* SnSiGe3O9 in C2: r2SCAN calculated density 4.902 g/cm³, average nearest-neighbor distance 1.778 Å, unit-cell edge length a 7.306 Å, b 11.37 Å, unit-cell parameter c 4.544 Å, cell angle beta (conventional cell) 114.1 degrees
* Bi2SeO6 in Ccce: HSE06 theoretical minimum vertical band gap 3.564 eV
* InGa2NSb2 in Cm: HSE06 (remark: doubtful: it includes the strain energy of another functional's geometry) enthalpy of formation 0.01 eV atom⁻¹
* Ga3Os in P42/mnm, under 3 GPa: HSE06 theoretical electronic band gap 1.12 eV